Simulation summary

| Compound | Space group | System | Theory | Remark | Result | expt. |
|---|---|---|---|---|---|---|
| B2 Ir2 K1 | I4/mmm, no. 139 | - | r2SCAN meta-GGA | - | atomic volume 18 Å^3/atom | - |
| Cs3 Mn1 O4 | I-42m, no. 121 | - | r2SCAN+U | the magnetic order is undecided | magnetization M 0.2 μB per atom | - |
| RbKTe | P63/mmc | - | HSE06 hybrid DFT | - | calculated Eg^dir 2.43 eV | - |
| Ag1 O4 S1 | P-1, no. 2 | - | r2SCAN meta-GGA | - | ΔE for O2 release 0.41 eV per molecule; first-step weight loss due to O2 release 3.9 % | - |
| Ba1 F2 | I4/mmm, no. 139 | - | DFT (PBE) | - | heat of formation -3.6 eV/atom | Ba1 F2 (Fm-3m): formation enthalpy = -1209 kJ/mol (298 K) |
| B3 Co2 Ni4 | I4/mcm, no. 140 | NM calculation | r2SCAN meta-GGA | - | atomic volume 8 Å^3/atom | - |
| TlNdSe2 | R-3m | - | HSE06+D3 | - | heat of formation -1.6 eV/atom | - |
| Li2 Pd2 Sn1 | R3m, no. 160 | compare: mixture | DFT (PBEsol) | - | V0 (PBEsol) 15.06 Å^3/atom; energy of formation ΔEf (GGA-PBEsol) -0.575 eV/atom | - |